- polar Pca2₁ phase of ZrO2 with 6.25 cat.% Ce, (111) thin film, in-plane biaxial strain +1%, one Zr30Ce2O64 quasirandom supercell, homogeneous ferroelectric switching along the Pbcm path in which O²⁻ penetrates the cation planes: PBEsol (remark: not checked against measurements) ferroelectric switching barrier 143.1 meV per formula unit, energy of the switched state relative to the initial state, with the dopant sites unchanged -2.7 meV per formula unit, spontaneous polarization Ps (half the switched charge along c) 69.8 μC cm⁻²
- H2* on Si-terminated tetragonal WSi2(112) with N* preadsorbed at 9.6 nm⁻², surface cell area 1.24 nm²: rev-vdW-DF2 (remark: the surface itself rearranges; the layer rearranges into a lower form than its reference; may include a further rebuilding of the surface) d(H–H) in the adsorbate 0.75 Å
- homogeneous gas reaction in which SiCl3CH3 and Al(CH3)3 swap ligands to yield SiCl2(CH3)2 and Al(CH3)2Cl: CCSD(T)//ωB97X-D3(BJ) (remark: not checked against measurements) ΔH of reaction at 298 K -90.4 kJ mol⁻¹
- Si-N cleavage reaction in the SiN_x wet etch by aqueous H3PO4 (model cluster SiF3-NHSiH3), 1 M etchant, 4 more waters treated explicitly, associative channel: r2SCAN-D4/SMD//B3LYP-D4 (remark: this method missed its lab check; the change with temperature is unreliable; another path, with a much lower barrier, may be taken instead; ωB97M-V's Si-N barriers are far below those from measured etch rates) decadic logarithm of the Eyring–Polanyi rate per bond in s⁻¹ at 80 °C with etchant at 1 mol dm⁻³ 6.9, decadic logarithm of the Eyring–Polanyi rate per bond in s⁻¹ at 160 °C with etchant at 1 mol dm⁻³ 7.9
- bare β-Si3N4(0001), Cl atom (in Cl2Si; bonded to Si, and to Si of the surface) of the adsorbed product of the step SiCl3* → SiCl2* + Cl* (earlier: Si2Cl6 dissociates at its bond to SiCl3; SiCl3 = trichlorosilyl), coverage 0.67 per nm²: HSE06 ΔSCF on r2SCAN+rVV10 geometries (remark: its lab check passed, but had no case like this; the surface is metastable, as it has a lower form; the product may have lower forms) EB(Cl 2p3/2) (adsorbate-free surface E_vac = 0, calibrated to one experimental line) 205.83 eV
- amorphous SiO2 between Ru(0001) electrodes with 1.1 more O per nm², O atom (bonded to 1 Si at 1.57 Å and 1 La at 2.19 Å with an angle of 148°; bonded to the added La; 3.7 Å into the amorphous SiO2 from the electrode's outer plane) at La on Si's site (2.8 Å into the amorphous SiO2 from the electrode's outer plane) in a stack: PBEsol ΔSCF on r2SCAN geometries (remark: atoms' shifts narrowly missed their lab check; one small model of the interface) ΔEB(O 1s) relative to the same atom in the defect-free system -1.86 eV, initial-state O 1s binding energy shift relative to the same atom in the defect-free structure -1.34 eV, final-state component of the O 1s CLS vs. the same atom in the defect-free cell -0.52 eV
- bare, unpassivated NiSi(010) (space group No. 62, Pnma setting, b shortest), C atom (bonded to H and 2 C, and to Si of the surface) of intact adsorbed pyrrole, adsorption density 0.89 nm⁻²: PBEsol ΔSCF on r2SCAN+rVV10 geometries (remark: its lab check passed, but had no case like this; the thin slab distorts; the surface is metastable, as it has a lower form) C 1s core-level binding energy relative to EF (calibrated against one experimental peak) 284.66 eV
- an N vacancy near the interface of Si2N2O on Si(001), 0.2 Å into the Si from interface 1, at a site bonded to 3 Si, Fermi level at the VBM of Si, against N2 molecules: r2SCAN (remark: one site in one model; the defect moves or rebonds away from this site; not checked against measurements) ΔHf (q = +1) 3.59 eV
- tetragonal TaP (#109), free-standing 1.7 nm diameter [100] nanowire, 48 atoms/cell, cell formula Ta24P24: PBEsol on rescaled r2SCAN geometries (remark: another spin state competes) highest atom-resolved magnetic moment 0.26 μ_B, minimum atomic magnetic moment m_min (negative when opposite to the largest moment) -0.09 μ_B, summed site magnetic moments Σm_i per 48-atom cell 0.45 μ_B
- reaction SiH3Cl* → SiH2Cl* + H* on Si-terminated IrSi(011) (axes b < a < c) precovered with 5.1 F per nm², surface cell area 1.57 nm²: harmonic transition-state theory on RPBE//rev-vdW-DF2 log₁₀(k_−1/s⁻¹), reverse step, per site with θ = 1 for each reacting adsorbate, T = 300 °C 4.2
- In2O3 (Ia-3) with Re on 3.12% of the In sites (9.5×10²⁰ cm⁻³), periodic array of neutral dopants, site beside 6 O, at the undoped r2SCAN lattice, site symmetry -3, no spin-orbit coupling: TASK on r2SCAN geometries (remark: the same calculation in HSE06 missed its lab check) Fermi energy measured from the top of the valence band 3.794 eV, optical band gap widening 1.134 eV, electron Drude effective mass 0.410 m₀, bare plasma energy 1.79 eV
- rearranged form of bare monoclinic HfO2(001), then modified (O replaced by 2 Cl: 5.7 per nm²), recoil ejection of HfCl from the surface, kick along the outward normal to the group HfCl as a whole, which has 2 Hf-O and 3 Hf-Cl bonds to the surface and whose Hf lies 2.26 Å below the highest atom, 1.06 nm² cell at 0 K, one trajectory after a recoil of 10.42 eV, the departing fragment being the kicked atoms with any ligands that hung on them, less any that have broken away: r2SCAN molecular dynamics (remark: may be off, as the trajectory didn't conserve energy well) E⊥ of the departing fragment at 17.04 fs 8.83 eV, E⊥ of the departing fragment at 38.04 fs 5.43 eV, E⊥ of the departing fragment at 63.63 fs 2.49 eV, E⊥ of the departing fragment at 103.21 fs 0.92 eV, E⊥ of the departing fragment at 161.8 fs 0.74 eV, E⊥ of the departing fragment at 239.96 fs 0.33 eV
- wurtzite GaN (P63mc), Ge on Ga's site next to interstitial N, net spin 1 μB at charge +1 and 0 μB at charge 0: HSE06 (remark: such values missed their lab check) PL band width W(0 K) for electron capture by the +1 state 0.43 eV
- SiH3N(CH3)2* dissociation into SiH2N(CH3)2* and H* on the Si-terminated (112) surface of tetragonal MoSi2 with 6.5 preadsorbed Br atoms per nm², surface cell area 1.24 nm²: rev-vdW-DF2 (remark: this method missed its lab check on clean surfaces' barriers; the surface itself rearranges; the layer rearranges into a higher form than its reference, and a lower one may exist; the layer has a lower arrangement that the search missed) activation barrier relative to the adsorbed reactant 1.04 eV
- nitrided SiO2 layer on (11-20)-oriented 4H-SiC, added C atom (bonded to 1 N at 1.56 Å and 3 C at 1.63 to 1.71 Å; 2.3 Å into the 4H-SiC from the interface) at C on Si's site (charge 0; 2.3 Å into the 4H-SiC from the interface) in a stack: r2SCAN ΔSCF on HSE06 geometries (remark: atoms' shifts narrowly missed their lab check; one small model of the interface) C 1s CLS vs. the mean BE inside defect-free 4H-SiC 4.23 eV
- H2PO4⁻-induced splitting of the Si–N bond of the water-solvated silicon nitride cluster Si(OH)2F-NHSiH3, 1 M etchant, 3 more waters treated explicitly, associative channel: ωB97M-V/C-PCM//B3LYP-D4 (remark: this method missed its lab check; the change with temperature is unreliable; ωB97M-V's Si-N barriers are far below those from measured etch rates) decadic logarithm of the Eyring–Polanyi rate per bond in s⁻¹ at 80 °C with etchant at 1 mol dm⁻³ 4.9, decadic logarithm of the Eyring–Polanyi rate per bond in s⁻¹ at 160 °C with etchant at 1 mol dm⁻³ 4.4
- Si_Ga defect near the interface between amorphous SiO2 and the amorphous InGaZnO4 beneath it, z = 6.2 Å into a-InGaZnO4 (z = 0 at interface 2), bonding neighbors: 5 O: HSE06 (remark: one site in one model) net magnetic moment (spin only) in charge state +1 0.00 μ_B, Si–O bond length, the shortest bond of the Si atom, in charge state +1 1.676 Å, IAO charge of the Si atom, charge state +1 1.70 e
- Re diffusion along the Σ7 (21-30)[0001] symmetric tilt grain boundary in hcp Ru: PBEsol (remark: the same calculation in r2SCAN missed its lab check) ΔE_sub of Re relative to the most stable Re state there 0.00 eV, energy of the Re_Ru–V_Ru pair relative to the most stable Re state there 1.31 eV, ΔE_int for Re (interstitial or interstitialcy, relative to the most stable Re state there) 1.56 eV
- SiI2 adsorbed on the Si-terminated Mo3Si(110) surface precovered with 11.8 Si atoms/nm², surface cell area 1.35 nm²: rev-vdW-DF2 (remark: the surface itself rearranges; an adsorbed state may be short-lived) net adsorbate charge (Bader partitioning of the electron density) -0.17 e, work function change upon adsorption, ΔΦ 0.14 eV, highest-frequency harmonic mode of the adsorbate 352 cm⁻¹
- Rh(hfac)(CO)2* → Rh(CF3C(O)CC(CF3)O)(CO)2* + H* on Rh(111) with 2.5 CH3 nm⁻² preadsorbed, 1.57 nm² cell, hfac: hexafluoroacetylacetonate: harmonic transition-state theory on optB88-vdW//rev-vdW-DF2 (remark: the same calculation in rev-vdW-DF2 missed its lab check on clean surfaces' barriers; the search may have missed a lower arrangement of the layer; may be too fast, as any rise to the separated fragments isn't counted) log10(k1/s⁻¹), forward step, T = 200 °C 0.4, log10(k1/s⁻¹), forward step, T = 300 °C 2.8, log10(k1/s⁻¹), forward step, T = 400 °C 4.4, log10 γ (reaction probability per gas-phase collision with the surface, no blocking by the layer, 300 °C) 0.0
- dissociation of adsorbed ScCl3 into adsorbed ScCl2 and Cl on CH3-precovered Al/Sc-terminated Al3Sc(111) (8.6 CH3/nm²), surface cell area 1.16 nm²: RPBE//rev-vdW-DF2 (remark: any barrier to entering the layer is left out; only an estimate, as no saddle converged) Ea,app (from the gas-phase reactant) 1.67 eV
- decomposition SiCl3CH3* → CH3* + SiCl3* on Si/Ti-terminated C54-structured TiSi2(131) (axes a < b < c): r2SCAN+rVV10//rev-vdW-DF2 (remark: the same calculation in rev-vdW-DF2 missed its lab check; the path may rise further; only an estimate, as no saddle converged; further bonds break past the saddle) activation barrier relative to the adsorbed reactant 0.68 eV, Ea,app (from the gas-phase reactant) -0.33 eV
- hydroxylated h-La2O3(0001) with 10.0 OH nm⁻², C atom (in C2H6Al; bonded to 3 H and Al; one of 2 alike) of the adsorbed product of the step O-H* + AlMe3 → O-AlMe2* + CH4, adsorption density 0.83 nm⁻²: r2SCAN on r2SCAN+rVV10 geometries (remark: one of several forms of this termination; the surface is metastable, as it has a lower form; the product may have lower forms) ground-state partial charge on C from Bader analysis -0.63 e, difference between the highest and lowest initial-state C 1s shifts of like atoms 0.06 eV
- Cl adsorbed at the Ni termination of δ-Ni2Si(100) (b < a < c axis convention) in the presence of 15.3 pre-adsorbed Si per nm², surface cell area 1.05 nm²: rev-vdW-DF2 (remark: this method missed its lab check on clean surfaces) energy of adsorption (negative = exothermic) -3.57 eV, adsorption energy relative to that on the clean surface (positive = destabilized) 0.00 eV